{"formula": "AlNa3F6", "sg": "P21/c, No. 14", "xc": "HSE06", "theoretical Eg^dir [eV]": 9.61}
{"formula": "L12-ordered IrMn3", "experimental value": "ordered moment 2.6 μB (L12 (AuCu3 type), for Mn)", "xc": "r2SCAN", "maximum magnetic moment on an individual atom [μ_B]": 3.74, "μ_0M_s [T]": 0.78, "abs(P(EF)) [%]": 37, "energy by which FM order is favored over the best competing order [meV per magnetic atom]": -399}
{"formula": "Cd4Rh2Li7Ge3", "sg": "P-4m2, No. 115", "xc": "r2SCAN", "atomic volume [Å³/atom]": 16}
{"formula": "Fe2BaO4", "sg": "Ama2, No. 40", "experimental value": "Fe2BaO4 (hexagonal, P63/mmc): density 4.78 g/cm³ (298 K, X-ray)", "xc": "r²SCAN+U+rVV10", "density [g cm⁻³]": 4.63}